Simulation summary

| crystal | system | functional | remark | log10 S at 400 °C (S being the uptake rate on bare Si divided by that on SiOCH) | log10 S at 500 °C (S being the uptake rate on bare Si divided by that on SiOCH) | log10 S at 600 °C (S being the uptake rate on bare Si divided by that on SiOCH) |
|---|---|---|---|---|---|---|
| bare Si(100), with buckled dimers (p(2×2)) versus methylated amorphous SiO2 (a model of SiOCH), with 2.8 Si-CH3 and 1.4 OH per nm² | initial uptake of GeCl4 with no inhibitor, precursor at 10 Pa | transition-state theory on HSE06-D3(BJ)//r2SCAN+rVV10 (no better than guessing on published processes) | r2SCAN+rVV10 missed its lab check on sticking probabilities; first steps on ideal surfaces, not a film's selectivity; one patch of a glass that a learned potential made; the slab may have a lower form; this approach missed its lab check on selectivity; uptake on bare Si may be too low | 8.1 | 7.3 | 6.6 |